{"compound": "monoclinic HfO2", "system": "Te-for-O substitution (TeO), on O bonded to 4 Hf at 2.20 Å on average, magnetization 0 μB per cell at charge +4 and 1 μB per cell at charge +3", "method": "r²SCAN + one-dimensional multiphonon theory with HSE06 coupling", "remark": "it has rearranged away from the named sites; one charge is never the lowest (negative U); an unsure charge correction; the host also self-traps holes; the repulsion is overstated; such values missed their lab check badly, and real capture can be far faster", "direct multiphonon capture cross-section at 300 K (hole capture at charge +3) [cm²]": 9.1e-24}
{"compound": "Cu_4 cluster on Ge(100)-(2×1) with H on both dimer atoms, one apiece", "system": "lowest-energy 3D or upright configuration", "method": "r²SCAN+rVV10", "remark": "an atom lies within the surface", "shortest Cu-Cu distance within the cluster [Å]": 2.35, "shortest distance to a surface H atom [Å]": 1.66, "net Bader charge on the cluster [e]": 0.19, "net Hirshfeld spin moment on the cluster [μB]": 0.0, "adhesion energy against the free cluster frozen in this shape (positive if bound) [eV]": 4.28}
{"compound": "splitting of surface-bound BCl into adsorbed boron and chlorine atoms on Co(0001)", "method": "rev-vdW-DF2", "remark": "this method missed its lab check", "activation barrier from the adsorbed reactant [eV]": 0.96}
{"compound": "gas-phase dissociative electron attachment e⁻ + Ti(MeCp)F3 → TiF3⁻ + MeCp", "method": "PBE0-D3(BJ)//ωB97X-D3(BJ)", "remark": "not checked against measurements", "thermochemical threshold energy at 0 K [eV]": 2.17}
{"compound": "amorphous InGaZnO4 capped with amorphous Al2O3", "system": "In atom (bonded to 2 O at 2.15 to 2.18 Å and 1 Al at 2.68 Å; 1.3 Å from the defect's centre; 1.1 Å into the amorphous Al2O3 from the interface) at an O vacancy (charge 0; 2.0 Å into the amorphous Al2O3 from the interface) in a stack", "method": "r²SCAN ΔSCF on HSE06 geometries", "remark": "atoms' shifts narrowly missed their lab check; one small model of the interface; includes a wider rearrangement of the stack; the band offset between the layers probably has the wrong sign; not converged with the cell's size", "core-level In 3d binding-energy shift (relative to the mean line inside the amorphous InGaZnO4 without the defect) [eV]": 0.17}
{"compound": "Rh3In2S2 shandite", "system": "geometry optimized at the r²SCAN level", "method": "HSE06 + Boltzmann transport with a constant relaxation time", "remark": "the same calculation in r2SCAN missed its lab check on Hall coefficients for a constant mean free path", "ordinary weak-field Hall coefficient at 295 K (negative if electron-like) (field along a) [×10⁻¹⁰ m³/C]": 6.15, "ordinary weak-field Hall coefficient at 295 K (negative if electron-like) (field along c) [×10⁻¹⁰ m³/C]": 8.69, "ordinary weak-field Hall coefficient at 295 K (negative if electron-like) (averaged over directions) [×10⁻¹⁰ m³/C]": 7.00}
{"compound": "diamond cubic Si", "system": "Pt on a lattice site adjacent to C at an interstitial site (Pt_Si–C_i), charge +1, spin 1/2, about Cs symmetry, nucleus: Si with 1 C at 1.84 Å, 3 Si at 2.33 to 2.44 Å and 1 Pt at 2.68 Å, 1.84 Å from the atom with the most spin", "method": "DD-PBE0 on HSE06 geometries", "net spin on the atom (in its Voronoi cell) [electrons]": 0.013}
{"compound": "gas-phase ion-pair formation e⁻ + Si(vinyl)Cl3 → SiCl3⁻ + C2H3⁺ + e⁻", "method": "r²SCAN-D4//ωB97X-D3(BJ)", "remark": "not checked against measurements", "thermochemical threshold energy at 0 K [eV]": 10.00}
{"compound": "reaction Ta((CH3)3CN)(N(CH3)2)2(NH)* → Ta((CH3)3CN)(HN(CH3)2)(N(CH3)2)N* on N-terminated ε-TaN(10-11)", "method": "RPBE//rev-vdW-DF2", "remark": "this method puts whole depositions too far uphill", "reaction energy (each species adsorbed separately) [eV]": -0.20}
{"compound": "amorphous indium-gallium oxide (1:1 In:Ga)", "system": "Ga atom (neighbours O at 1.84, 1.84 and 1.89 Å; H at 1.66 Å; nearest metal Ga at 3.12 Å; 1.66 Å from the defect) at an O vacancy holding one H (charge -1; as H on metal; the missing O was bonded to 1 In and 2 Ga; nearest metals Ga at 1.9 Å, Ga at 2.1 Å, In at 2.2 Å, In at 3.5 Å and Ga at 3.7 Å)", "method": "r2SCAN", "remark": "such values missed their lab check; a learned potential made the glass; metals trap two of the electrons, and in HSE06 such forms are almost never as stable as charge +1", "quadrupole coupling C_Q of ⁷¹Ga [MHz]": -13.7, "field-gradient asymmetry η": 0.51}
{"compound": "an interstitial O2 molecule in amorphous In-Ga oxide (In:Ga = 1:2)", "system": "charge -1, as a superoxide ion, with O bonded to In at 2.35 Å, and O bonded to Ga at 2.05 Å, Ga at 2.10 Å", "method": "r2SCAN", "remark": "a learned potential made the glass", "O-O bond length [Å]": 1.318, "highest harmonic wavenumber of the defect's atoms, with the host held [cm-1]": 1176, "mean Bader charge of that O [e]": -0.40}
{"compound": "amorphous gallium-zinc oxide (2:1 Ga:Zn)", "system": "Ga atom (neighbours O at 1.80, 1.82, 1.88 and 2.00 Å; nearest metal Ga at 2.68 Å; 2.4 Å from the defect) at an O vacancy (charge +1; the missing O was bonded to 3 Ga; nearest metals Ga at 1.7 Å, Ga at 2.4 Å, Zn at 3.3 Å, Zn at 3.4 Å and Ga at 3.5 Å)", "method": "LAK on r²SCAN geometries", "remark": "a learned potential made the glass; this form is never the stable one in HSE06", "net s spin on the atom (in its PAW sphere) [electrons]": 0.001, "net p spin on the atom (in its PAW sphere) [electrons]": 0.007, "net d spin on the atom (in its PAW sphere) [electrons]": 0.009}
{"compound": "regular network O atom close to the interface of amorphous HfO2 on amorphous InGaZnO4", "system": "0.7 Å into the amorphous HfO2 from interface 2, total charge +1, reaction: O-H → H on another O, sought towards the channel's middle", "method": "r2SCAN", "remark": "one path at one site in one model; not checked against measurements", "reverse barrier [eV]": 0.63}
{"compound": "a-SiO2 (4.1 OH/nm²)", "system": "reaction O-H* + SiMe2(NMe2)2 → O-SiMe2(NMe2)* + HNMe2 (SiMe2(NMe2)2 = bis(dimethylamino)dimethylsilane), lateral cell area 1.45 nm², under 10 Pa of gas", "method": "transition-state theory on rev-vdW-DF2//r²SCAN+rVV10", "remark": "this method missed its lab check on sticking probabilities; one patch of a glass that a learned potential made; the slab has a lower form", "log10 of the net rate per site in s⁻¹, ignoring competing reactions (150 °C)": 1.4, "log10 of the net rate per site in s⁻¹, ignoring competing reactions (250 °C)": 0.2, "log10 of the net rate per site in s⁻¹, ignoring competing reactions (350 °C)": -0.6, "log10 of the net rate per site in s⁻¹, ignoring competing reactions (450 °C)": -1.2}
{"compound": "gas-phase reaction PbEt2 → PbEt + Et", "method": "ωB97M-V//PBE0-D3(BJ)", "bond dissociation enthalpy at 298 K [kJ/mol]": 161.5, "Gibbs energy of reaction at 298 K and 1 bar [kJ/mol]": 108, "Gibbs energy of reaction at 500 K and 1 bar [kJ/mol]": 69, "Gibbs energy of reaction at 700 K and 1 bar [kJ/mol]": 30}
{"compound": "the gas-phase dissociative ionization e⁻ + Mo(CO)(N2) → Mo(N2)⁺ + CO + 2 e⁻", "method": "CCSD(T)//ωB97X-D3(BJ)", "remark": "not checked against measurements; a ground state's spin is unsure", "thermochemical threshold energy at 0 K [eV]": 7.45}
{"compound": "amorphous In3GaZn2O8 capped with amorphous Al2O3", "system": "Al atom (bonded to 4 O at 1.77 to 1.91 Å and 1 N at 1.99 Å; bonded to the added N; 5.1 Å into the amorphous Al2O3 from the interface) at an O vacancy with added N (charge -1; 5.3 Å into the amorphous Al2O3 from the interface) in a stack", "method": "PBEsol ΔSCF on HSE06 geometries", "remark": "atoms' shifts narrowly missed their lab check; one small model of the interface; the frozen core made Al's shifts 12% off in test molecules", "core-level Al 2p binding-energy shift (relative to the mean line inside the amorphous Al2O3 without the defect) [eV]": -1.06, "initial-state part of the Al 2p shift (relative to the mean line inside the amorphous Al2O3 without the defect) [eV]": -1.01, "final-state (screening) part of the Al 2p shift (relative to the mean line inside the amorphous Al2O3 without the defect) [eV]": -0.05}
{"compound": "a C dangling bond (backed by three Si) near the interface of Al2O3 on 4H-SiC(0001)", "system": "0.9 Å into the 4H-SiC from interface 2, the C face, (000-1), of 4H-SiC against Al2O3, total charge 0, reaction: C• + H2 → C-H + H", "method": "LC-ωPBE", "remark": "one path at one site in one model; the released atom ends up bonded, not free; the same calculation in HSE06 missed its lab check", "energy of the initial state relative to the neutral dangling bond alone and H2 in the gas [eV]": 0.94, "energy of the transition state relative to the neutral dangling bond alone and H2 in the gas [eV]": 1.03, "reaction energy from separated reactants to separated products [eV]": 0.16}
{"compound": "bare Ru(0001) surface", "system": "reaction HfI4 → HfI3* + I* at a full inhibitor layer of trimethoxy(propyl)silane (bound by Si(nPr)(OMe)3 → SiC6H15O3* + ½ H2; 1.9 per nm²), simulation cell cross-section 1.57 nm²", "method": "rev-vdW-DF2//r²SCAN+rVV10", "remark": "not checked against measurements; the inhibitors move aside, over an unknown barrier; the top may be a constrained point on the way into the layer", "transition-state energy (relative to the separated reactants) [eV]": -0.53, "shift of the transition-state energy by the inhibitor (inhibited less uninhibited surface, each at its best site) [eV]": 4.40}
{"compound": "SrCu2Ga", "space_group": "R-3m", "system": "r2SCAN structure", "method": "r²SCAN + SOC + Boltzmann transport with a constant relaxation time", "remark": "the same calculation in r2SCAN missed its lab check on Hall coefficients for a constant mean free path; the mean Hall coefficient's sign depends on the scattering that is assumed; so anisotropic that a polycrystal's value can lie far from the mean", "ordinary weak-field Hall coefficient at 295 K (negative if electron-like) (field along a) [×10⁻¹⁰ m³/C]": 0.033, "ordinary weak-field Hall coefficient at 295 K (negative if electron-like) (field along c) [×10⁻¹⁰ m³/C]": 1.41, "ordinary weak-field Hall coefficient at 295 K (negative if electron-like) (averaged over directions) [×10⁻¹⁰ m³/C]": 0.493}
{"compound": "the reaction SiH* → H* + Si* on Rh(211)", "method": "harmonic transition-state theory on rev-vdW-DF2", "remark": "this method missed its lab check on barriers", "log10 of the forward rate constant in s⁻¹ (200 °C)": 13.0, "log10 of the forward rate constant in s⁻¹ (300 °C)": 13.1, "log10 of the forward rate constant in s⁻¹ (400 °C)": 13.1, "log10 of the backward rate constant in s⁻¹ (300 °C, per site at unit coverages)": 9.6}
{"compound": "product complex of the gas-phase silylation Ru(MeCp)2 + SiH4 → Ru(MeCp)(SiH3) + MeCpH", "system": "singlet; MeCpH: 1-methylcyclopentadiene", "method": "r²SCAN-D4//ωB97X-D3(BJ)", "remark": "not checked against measurements", "enthalpy at 298 K relative to the separated reactants [kJ/mol]": 33.7}
{"compound": "BN", "space_group": "F-43m, No. 216", "system": "P-for-B substitution (PB), q = +1, 1 unpaired spin, defect density 1e20 cm⁻³, without phonon-carrier scattering", "method": "HSE06 (partly with r²SCAN force constants) + T-matrix and Boltzmann transport", "remark": "the same calculation in r2SCAN missed its lab check on dopants that give free carriers; leaves out scattering by the defect's spin or reorientation", "mean phonon-defect scattering rate from the mass change alone (3 THz) [ns⁻¹]": 0.059, "mean phonon-defect scattering rate from the mass change alone (4 THz) [ns⁻¹]": 0.20, "mean phonon-defect scattering rate from the mass change alone (6 THz) [ns⁻¹]": 1.3, "mean phonon-defect scattering rate from the mass change alone (8 THz) [ns⁻¹]": 6.3, "mean phonon-defect scattering rate from the mass change alone (12 THz) [ns⁻¹]": 100, "mean phonon-defect scattering rate from the mass change alone (16 THz) [ns⁻¹]": 85}
{"compound": "gas-phase reaction SiH3I → SiHI + H2", "method": "r²SCAN+rVV10//PBE0-D3(BJ)", "remark": "the same calculation in ωB97M-V missed its lab check on main-group barriers", "activation enthalpy at 298 K (one step) [kJ/mol]": 229.6}